Q: What does PBEsol give for 312 MAX phase Ti3GeC2 (face: (0 0 1), rich: C)?
A: The minimum surface energy among (001) terminations at the C-rich end of the chemical potential range is 1.83 J/m2 and the WF of the (001) termination with the lowest surface energy at the C-rich chemical potential limit is 5.37 eV.